At the r2SCAN level, the N-O interstitial pair in hexagonal Ru [P6₃/mmc] (96-site supercell, 4.14 Å apart, sharing no host neighbours, N beside 6 Ru, O beside 4 Ru) shows a V_rel(pair) − ΣV_rel(isolated defects) of -0.1 Å^3, a largest displacement among the host lattice atoms of 0.39 angstrom, a N Bader charge of -1.09 e, a shortest N-Ru interatomic distance of 1.98 angstrom, an O Bader charge of -0.96 e and a shortest O-Ru interatomic distance of 1.88 angstrom.

According to r2SCAN, interstitial O paired with F sitting off-centre in the Ru vacancy in cubic RuAl [Pm3̄m] (CsCl type structure, 108-site supercell, 2.60 Å apart, sharing no host neighbours, F beside 2 Al, O beside 2 Al) has a V_rel(pair) − ΣV_rel(isolated defects) of -1.4 Å^3, a largest displacement among the host lattice atoms of 0.31 angstrom, a F Bader charge of -0.92 e, a shortest F-Al interatomic distance of 1.97 angstrom, a F off-site displacement of 0.92 angstrom and an O Bader charge of -1.42 e.